With G0W0@r2SCAN, we obtain for MgBe₂Te₃ in Cmc2₁, orthorhombic (start: r²SCAN, carriers: holes) a minimum directional hole effective mass (G₀W₀) of 0.44 m0, a one-shot GW effective mass of holes in the heaviest direction of 0.88 m0, an assured DOS mass md* for holes from G₀W₀ of 0.56 m0, a Nv*K* (holes, G_0W_0) of 0.9 and an assured hole complexity factor (G0W0) of 0.9.